Calculated properties

When orthorhombic Ag4 Sc1 Y1 (Cmmm) is calculated with r2SCAN, the mean interband ε2 from 800 to 2500 nm is 16. We ran r2SCAN+U+rVV10 on CsFe2Cl6 (C2) and found that its net moment is 0.00 μB per atom. We ran r2SCAN on orthorhombic Al1 Ba2 Sn2 (Ibam) and found that its field gradient Vzz (Ba) is 3.72 ×10²¹ V/m², its field gradient's asymmetry (Ba) is 0.88, its quadrupole coupling size (Ba) is 21.2 MHz, its highest NQR line (Ba) is 11.9 MHz, its field gradient Vzz (Al) is 1.18 ×10²¹ V/m² and its field gradient's asymmetry (Al) is 0.20. We ran r2SCAN on orthorhombic Ba1 Co1 P1 (Cmce) and found that its resistivity times mean free path along worst axis is 86.3 ×10⁻¹⁶ Ω m².